| crystal | case | functional | remark | result |
|---|---|---|---|---|
| bare silicon (001) surface with a 2×1 reconstruction | band of the umbrella of CH3 bonded to Ge (one mode per cell) at the reacting site after the step GeH3CH3(g) → GeH2CH3* + H* (at the two atoms of one dimer (bare Si and bare Si)), in-plane cell area of 2.4 nm² | r²SCAN+rVV10 | not checked against measurements; the product may have lower forms | infrared intensity (per cell, field normal to the surface) 0.0 km/mol |
| zinc-blende GaAs | Ru atom occupying a Ga lattice site, lowest-energy structure taken separately for each charge | r2SCAN | - | isotropic principal value of the elastic dipole (positive if it expands the crystal) (charge +1, Fermi level at the valence band top) -1.1 eV |